DFT results

Within LDA on r²SCAN+rVV10 geometries, a cubic MgO (100) slab model (rock salt, Fm-3m, 7 cation layers, no substrate) (3x3 cell, bare film, Sr-doped at 1 Mg sites, cell area 79 Å², dopants at the surface cation sites) (remark: the same calculation in r2SCAN+rVV10 missed its lab check) is found to have a segregation energy from the film center, negative if favorable of -2.428 eV per Sr.